First-principles data

| Compound | Case | Functional | Remark | O 1s BE shift (initial state only) vs. mean O BE of the defect-free film [eV] | Initial-state ΔBE(O 1s) vs. the same atom without the defect [eV] |
|---|---|---|---|---|---|
| low-density amorphous InGaZnO₄ (4.75 g/cm³) | O atom (bonded to 1 In and 3 Zn; 3.09 Å from the defect) at interstitial H (charge -1; as H on metal; nearest metals In at 1.9 Å, In at 1.9 Å, Ga at 3.2 Å, Ga at 3.2 Å and Zn at 3.3 Å) | r2SCAN | not checked against measurements; a learned potential made the glass; usually not the lowest form at this charge; includes a lasting rearrangement of the glass; without the cell's charged background, about 0.2 eV higher per unit of positive charge; with the core hole its sign may differ | -0.37 | -0.18 |